DFT results

- Ti2W2CN (space group I-4m2): r2SCAN (remark: doubtful) electron-phonon resistivity at 300 K 172 μΩ cm
- RhPtZnIn (space group Pmmm): r2SCAN electron-phonon resistivity at 300 K 7 μΩ cm